{"compound": "amorphous InGaZnO4 of low density (5.53 g/cm³)", "system": "O atom (bonded to 1 Ga and 3 Zn; 3.91 Å from the defect) at interstitial H (charge +1; as a hydroxyl; nearest metals Ga at 2.3 Å, Zn at 2.6 Å, Zn at 2.9 Å, Zn at 3.6 Å and Zn at 3.6 Å)", "method": "r2SCAN meta-GGA", "remark": "such values missed their lab check; a learned potential made the glass; includes a lasting rearrangement of the glass", "¹⁷O C_Q [MHz]": 1.82, "quadrupolar asymmetry parameter ηQ": 0.58}